DFT results

## gaseous LaPhCl2, name: dichloro(phenyl)lanthanum
ωB97M-V//ωB97X-D3(BJ) results
energy change of the cation on relaxation from the neutral geometry (with rearrangement): -1.50 eV
ΔE for anion relaxation from the neutral geometry to a rearranged structure: -0.11 eV